Calculated properties

| Formula | Space group | Case | Functional | Remark | Result |
|---|---|---|---|---|---|
| MoC | P6̄m2 | solute Ru atoms, rich limits set by the pure elements or spontaneous vacancies, ignoring other compounds | RPBE on r²SCAN geometries | the same calculation in r2SCAN missed its lab check | equilibrium activation energy Q for diffusion via Mo vacancies in the Mo-rich limit, measured from its lowest-energy site 8.54 eV; equilibrium activation energy Q for diffusion via Mo vacancies in the C-rich limit, measured from its lowest-energy site 8.17 eV |
| isolated neutral Ar–Sn atom pair | - | lowest electronic state found, relative to the separate atoms | scalar-relativistic PBE0 | not checked against measurements | interaction potential at an internuclear distance of 0.25 Å 9390.5 eV; interaction potential at an internuclear distance of 0.3 Å 6270.3 eV; interaction potential at an internuclear distance of 0.35 Å 4246.7 eV; interaction potential at an internuclear distance of 0.4 Å 2982.4 eV; interaction potential at an internuclear distance of 0.45 Å 2166.4 eV; interaction potential at an internuclear distance of 0.5 Å 1618.6 eV |
| a-SiO₂ with an OH site density of 4.1 sites/nm² | - | Mo(CO)6 adsorbed on a full inhibitor layer of trimethoxy(phenyl)silane (bound by SiPh(OMe)3 + H* → SiC8H11O2* + CH4O; 2.1 per nm²), 1.45 nm² cell, gas at 10 Pa | transition-state theory on r²SCAN+rVV10 | not checked against measurements; one patch of a glass that a learned potential made; the slab has a lower form; with estimated vibrations | log10 of the equilibrium fractional coverage by the intact molecule at 250 °C, ignoring reactions -7.3 |
| amorphous In-Ga-Zn oxide (In:Ga:Zn = 3:1:2) | - | O atom (neighbours Zn at 1.95 Å (which has 4 O), Ga at 2.14 Å (5 O), In at 2.19 Å (6 O), In at 2.24 Å (6 O); H at 2.24 Å; 2.24 Å from the defect) at interstitial H (charge 0; as H on metal; nearest metals Zn at 1.7 Å, In at 2.6 Å, In at 2.7 Å, Zn at 3.0 Å and Ga at 3.0 Å) | LAK on r²SCAN geometries | a learned potential made the glass; the structure isn't a minimum in HSE06; this form is never the stable one in HSE06 | s-channel spin population in the atom's projector augmented-wave sphere 0.005 electrons; p-orbital spin population in the atom's PAW sphere 0.089 electrons |
| zinc-blende SiGe | F-43m | Ga on Si's site next to a vacancy of Si, an ordered alloy, in its lowest form at each charge | HSE06 | not checked against measurements | formation energy change ΔE_form of the defect in charge state 0 for a -1.5% hydrostatic change in cell volume -79 meV; formation energy change ΔE_form of the defect in charge state 0 for a +1.5% hydrostatic change in cell volume 50 meV; ΔEf at +2% biaxial strain in the (001) plane, lowest-energy defect orientation, q = 0 -52 meV; strain-induced shift in formation energy for the lowest-energy defect orientation, uniaxial stress along [110], -1% strain, q = 0 -140 meV; strain-induced shift in formation energy for the lowest-energy defect orientation, uniaxial stress along [110], +1% strain, q = 0 -25 meV |
| wurtzite Al0.75Sc0.25N with Ge on 12.5% of the cation sites and compensating vacancies on 4.17% of the cation sites | - | stress-free, one quasi-random Al28Sc12Ge6N48 cell | PBEsol | the same calculation in r2SCAN+rVV10 missed its lab check | ε∞,⊥ 5.38; ε∞,∥ 5.64 |
| gaseous GeF2Br | - | name: bromodifluorogermyl radical | ωB97M-V//ωB97X-D3(BJ) | - | Ge 4s component of the MO emptied upon vertical ionization 29 %; Br 4p component of the MO emptied upon vertical ionization 27 %; Ge 4p component of the MO emptied upon vertical ionization 23 %; F 2p component of the MO emptied upon vertical ionization 17 %; vacated-MO fraction outside the free atoms' occupied AO shells (vertical ionization) 4 %; RMS radius of the orbital vacated by vertical ionization 1.9 angstrom |
| wurtzite ZnO alloyed with Mg at 16.7% of the cation sites | - | (0001) film at +3% biaxial strain, one quasi-random Zn40Mg8O48 cell, uniform polarization reversal through the layered hexagonal structure | r²SCAN+rVV10 | - | V/N_cation at the transition state 21.86 Å^3; c/a ratio in the transition-state geometry 1.369; computed band gap (at the transition state) 1.9 eV |
| reaction Mo(N(CH3)2)(NH2)* → Mo(HN(CH3)2)(NH)* on Mo/N-terminated β-Mo2N(001) | - | - | RPBE//rev-vdW-DF2 | - | barrier height from the adsorbed reactant to the transition state 1.63 eV |
| OsCp2 adsorbed on bare Cu(111) | - | coverage 1.14 per nm², intact | r²SCAN+rVV10 | - | total Bader charge summed over the adsorbate atoms, net of nuclear charge 0.02 e; adsorbate-induced work function change -1.04 eV |
| an isolated pair of neutral Bi atoms | - | lowest electronic state found, classical scattering by the repulsive part of the potential, by centre-of-mass energy | scalar-relativistic MP2 | not checked against measurements | momentum-transport cross section for collisions at 100 eV 6.55 Å²; momentum-transport cross section for collisions at 300 eV 4.39 Å² |
| SrTiO₃ | Pm3̄m | cubic perovskite structure, in shear on (001) along [100], other stresses relaxed | r²SCAN | in r2SCAN the structure is unstable, or nearly so, even before it's strained | strain normal to the shear plane at 21% shear strain 2.7 %; strain normal to the shear plane at 24.5% shear strain 4.3 %; strain normal to the shear plane at 28% shear strain 6.5 %; strain normal to the shear plane at 31.5% shear strain 9.4 %; strain normal to the shear plane at 35% shear strain 12.6 % |
| gaseous RuCl2(CO)3 | - | name: tricarbonyldichlororuthenium | ωB97M-V//ωB97X-D3(BJ) | - | energy change of the cation on relaxation from the neutral geometry -0.45 eV; energy change on structural relaxation of the anion after vertical electron attachment -0.42 eV |
| acetylacetone (enol) adsorbed on fluorinated monoclinic ZrO2(-111), with 18.0 F per nm² | - | coverage 0.75 per nm², intact | RPBE-D3//r²SCAN+rVV10 | not checked against measurements; the surface is metastable, as it has a lower form; a bond of the surface opens | adsorption energy (negative if bound) -0.91 eV |
| zinc-blende GaAs | F4̄3m | point defect B_As, charge 0, atom: As with 4 Ga at 2.40 to 2.49 Å, 4.4 Å from the defect | HSE06 ΔSCF on r²SCAN geometries | such values missed their lab check; one k-point can split like atoms by about 0.3 eV | As 3d BE shift vs. pristine crystal 0.21 eV |
| clean Ru(0001) surface | - | O atom (bonded to H and C) of intact adsorbed HCOOH, coverage 0.99 per nm² | r²SCAN ΔSCF on r²SCAN+rVV10 geometries | not checked against measurements; at best metastable, as a reacted form is lower | ΔBE(O 1s) vs. O bonded to H and C in HCOOH(g), bare-surface work function added -2.45 eV; initial-state part of the O 1s shift (relative to O bonded to H and C in gaseous HCOOH, after adding the adsorbate-free surface's work function) 1.05 eV; final-state (screening) part of the O 1s shift (relative to O bonded to H and C in gaseous HCOOH, after adding the adsorbate-free surface's work function) -3.50 eV |
| dissociative ionization of gas-phase GeFBr₂ by electron impact to give GeFBr⁺ + Br + 2e⁻ | - | - | PBE0-D3(BJ)//ωB97X-D3(BJ) | not checked against measurements | thermochemical threshold at 0 K 11.73 eV |
| InGaZnO₄ (amorphous, 6.9 surface OH per nm²) | - | Si atom (bonded to 3 H and N, and to O of the surface) of intact adsorbed SiH3(NMe2), coverage 0.86 per nm² | PBEsol ΔSCF on r²SCAN+rVV10 geometries | not checked against measurements; one small patch, and a learned potential made the glass; the surface is metastable, as it has a lower form; partly dissociated, with a bond stretched by over 18% | core-level Si 2p3/2 binding-energy shift (relative to Si bonded to 3 H and N in gaseous SiH3(NMe2)) -1.02 eV |
| Pd₃In | Pm3̄m | - | TASK | not checked against measurements | ballistic conductance per unit area across the (001) plane 0.718 ×10¹⁵ S/m²; ballistic conductance per unit area across the (110) plane 0.739 ×10¹⁵ S/m²; ballistic conductance per unit area across the (111) plane 0.739 ×10¹⁵ S/m²; mean ballistic G/A, averaged over all planes 0.730 ×10¹⁵ S/m² |
| BN | F4̄3m | (111) coherent twin boundary, a rotation twin, under 2% tensile biaxial strain in the plane, repeated every 36 Å | HSE06 on r²SCAN geometries | not checked against measurements | computed energy gap Eg of the pristine crystal (no fault) 5.694 eV |
| amorphous InGaZnO_x (In/Ga/Zn molar ratio 1/1/2) | - | O atom (of a hydroxyl; neighbours Ga at 1.88 Å (which has 4 O), Zn at 1.99 Å (3 O); H at 0.983 Å; 0.98 Å from the defect) at an O vacancy holding two H (charge +2; as one H on metal and a hydroxyl; the missing O was bonded to 2 In and 2 Zn; nearest metals Zn at 1.8 Å, In at 2.1 Å, In at 2.4 Å, Zn at 3.0 Å and Ga at 3.4 Å) | HSE06 on r²SCAN geometries | such values missed their lab check; a learned potential made the glass; the sign means little, as η is near 1 | ¹⁷O C_Q 5.62 MHz; asymmetry parameter η of the electric field gradient tensor 0.86 |
| B-Ta₂O₅ | C2/c | substitutional vanadium on the Ta site | HSE06 | less sure for a partly filled d or f shell; a charge may not be stable; the host's gap is unsure; this method missed its lab check | (3-/2-) defect level above the top of the valence band 4.49 eV; (3-/2-) defect level below the bottom of the conduction band 0.27 eV |
| rutile GeO₂ | P4₂/mnm | point defect Ga_Ge, in its lowest form at each charge | DD-r²SCAN | not checked against measurements | lowest diagonal component of the elastic dipole tensor in its principal axes, for charge state -1 and a Fermi level at the valence band edge (positive if it swells the crystal) 2.4 eV; middle eigenvalue of the elastic dipole tensor, charge state -1, EF at the valence band maximum (positive for lattice expansion) 6.4 eV; maximum eigenvalue of the elastic dipole tensor Pij for q = -1 and EF = E_VBM (positive = expansive) 7.8 eV |
| a-Al₂O₃ with an OH site density of 7.2 sites/nm² | - | reaction O-H* + Mo(NMe2)4 → O-Mo(NMe2)3* + HNMe2 (Mo(NMe2)4 = tetrakis(dimethylamido)molybdenum) at a full inhibitor layer of (dimethylamino)trimethylsilane (bound by SiMe3(NMe2) + H* → SiC3H9* + C2H7N; 2.7 per nm²), less one molecule per cell,, 1.11 nm² cell | r²SCAN+rVV10 | its electronic state is in doubt; one patch of a glass that a learned potential made; the slab has a lower form | TS bond length of the reacting H–N pair 1.41 angstrom; TS bond length of the reacting Mo–O pair 2.24 angstrom; TS bond length of the reacting O–H pair 1.12 angstrom; TS bond length of the reacting Mo–N pair 2.24 angstrom |